We ran HSE06 hybrid DFT on PH4I (P4/nmm) and found that its calculated band gap is 4.82 eV.

When PtZnGe (P4/nmm) is calculated with HSE06 hybrid DFT, the calculated band gap is 0.00 eV.

We ran HSE06 hybrid DFT on Sr2GeTe4 (P2_1/m) and found that its calculated band gap is 0.84 eV.

We ran HSE06 hybrid DFT on Pb5Ge3O11 (P-6) and found that its calculated band gap is 3.39 eV. Measurements on Pb5Ge3O11 (P3) find a band gap of 3.2 eV (single crystal, approximate).